Computed values

DFT (r2SCAN) predicts that crystalline W₃AlN₄ on an a-Al₂O₃ substrate, interfacial oxygen 7 nm⁻² (remark: a learned potential made the glass) has a work function of the separated electrode of 5.795 eV.

DFT (r2SCAN) predicts that crystalline Zr₃ScN₄ on an a-Al₂O₃ substrate (remark: a learned potential made the glass) has a work function of the separated electrode of 2.019 eV and an unrelaxed work of separation of 1.741 J/m2.

DFT (r2SCAN) predicts that crystalline NbWC₂ on an a-ZrO₂ substrate, interfacial oxygen 7 nm⁻² (remark: a learned potential made the glass) has a work function of the separated electrode of 5.634 eV.

DFT (r2SCAN) gives largely disordered VZr on an a-HfO₂ substrate, interfacial oxygen 7 nm⁻² (remark: a learned potential made the glass) a work function of the separated electrode of 3.773 eV.

DFT (r2SCAN) gives largely disordered AlBa on an a-HfO₂ substrate (remark: a learned potential made the glass) a work function of the separated electrode of 2.384 eV and an unrelaxed work of separation of 2.329 J/m2.

DFT (r2SCAN) gives crystalline Ta₃Hf on an a-HfO₂ substrate, interfacial oxygen 4.5 nm⁻² (remark: a learned potential made the glass) a work function of the separated electrode of 4.308 eV and an unrelaxed work of separation of 2.887 J/m2.

DFT (r2SCAN) gives Co₃Cd on an a-ZrO₂ substrate (remark: a learned potential made the glass) a work function of the separated electrode of 3.992 eV and an unrelaxed work of separation of 0.975 J/m2.

DFT (r2SCAN) predicts that largely disordered CuZr on amorphous HfO2 with 7 O/nm² between them (remark: a learned potential made the glass) has a work function of the separated electrode of 4.030 eV.